Computed values

| formula | space group | case | theory | d(N–O) for the 2 closest O neighboring N or its starting site [Å] | N–O stretching force constant for the 2 nearest O atoms among the neighbors of N and of its initial site [eV/Å²] | d(N–Al) for the 2 closest Al neighboring N or its starting site [Å] | N–Al stretching force constant for the 2 nearest Al atoms among the neighbors of N and of its initial site [eV/Å²] | distance r(N–Al) to the 3rd–4th nearest Al (counting atoms neighbouring N or its initial position) [Å] | stretching constant k(N–Al) for the 3rd–4th nearest Al among atoms neighboring N or its starting site [eV/Å²] |
|---|---|---|---|---|---|---|---|---|---|
| alpha-alumina | R-3c, No. 167 | N on the O site (NO), q = +5, off-site relaxation to a geometry resembling N_i + neighboring vacancy | r²SCAN | 1.28 | 36.8 | 2.82 | 0.5 | 3.08 | 0.5 |